tetragonal Cu4Ge [I4/m] by r2SCAN with the coupling to phonons -> γ (r2SCAN, with SOC correction if any) 4.00 mJ/(mol K²)
rhombohedral MgNbO3 [R3c] by HSE06 -> calculated direct band gap 1.30 eV, crystallographic density D_x 4.95 g cm⁻³, decomposition energy (negative if stable) 129 meV atom⁻¹